Computed values

Within r2SCAN on HSE06 geometries, interstitial Ta in α-Al2O3 (R-3c) (charge +2, spin 1/2, about Ci symmetry, nucleus: O with 4 Al at 1.88 to 2.20 Å and 1 Ta at 2.11 Å, 2.11 Å from the atom with the most spin, mean of 2 alike) (remark: this charge is never the stable one; the sign means little, as η is near 1) is found to have a ¹⁷O CQ of -1.11 MHz.